DFT results

[EAM (force field)] CoCu2Al4 (space group C2/m), (001) surface, 8.0 Å film: surface energy σ = 1.44 J m-2
[HSE06 hybrid DFT] CoF6MgSn(11-20) slab (space group P312), 5.3 Å thick: surface energy σ = 0.31 J m-2
[PET-OMAD-S (machine-learned potential)] NbGa (space group I41/amd), (001) surface, 14.8 Å film: surface energy σ = 2.10 J m-2
[DFT-LDA] CdCoMnSi(110) slab (space group P4mm), 5.8 Å thick (remark: doubtful: it includes the strain energy of another functional's geometry): surface energy σ = 1.93 J m-2
[HSE06 hybrid DFT] AlNiPdTi(110) slab (space group F-43m), 12.8 Å thick (remark: doubtful: it includes the strain energy of another functional's geometry): surface energy σ = 1.69 J m-2
[r2SCAN meta-GGA] CuHf4Pd(110) slab (space group P4/mmm), 4.5 Å thick: surface energy σ = 1.96 J m-2
[BEEF-vdW] In5Ir(100) slab (space group I4/mcm), 7.1 Å thick (remark: doubtful: it includes the strain energy of another functional's geometry): surface energy σ = 0.49 J m-2
[HISS] Pt2Rh(001) slab (space group I4_1/amd), 11.6 Å thick (remark: doubtful: it includes the strain energy of another functional's geometry): surface energy σ = 2.57 J m-2
[r2SCAN meta-GGA] N4Ti3V2(110) slab (space group C2/m), 11.1 Å thick: surface energy σ = 3.29 J m-2
[PET-OMat-S (machine-learned potential)] In5Rh2(001) slab (space group C2/m), 14.3 Å thick: surface energy σ = 0.76 J m-2
[DFT (PBEsol)] As3GaIn4Sb2(11-20) slab (space group R3m), 6.6 Å thick: surface energy σ = 0.48 J m-2
[DFT-LDA] HfPtPd2 (space group I4/mmm), (100) surface, 9.9 Å film (remark: doubtful: it includes the strain energy of another functional's geometry): surface energy σ = 2.42 J m-2